Simulation summary

At the PBEsol level, Cs2Na2OIBr in I4mm, tetragonal (remark: without LO-TO splitting) shows a highest Γ-point phonon frequency of 294 cm-1. According to HSE06, ScInS2 in P6_3/mmc, hexagonal has a calculated band gap of 0.9 eV. According to vdW-DF2, Zr3AuZn2 in P4mm, tetragonal has an atomic volume of 21 Å³/atom. At the PBEsol level, ZnSc2ZrN4 in I-4, tetragonal shows an orientationally averaged effective hole mass (harmonic average) of 1.946 m₀, a G_Hill of 44.03 GPa, a VRH Young's modulus of 120.1 GPa, a C11 of 181.7 GPa and a C12 of 133.5 GPa.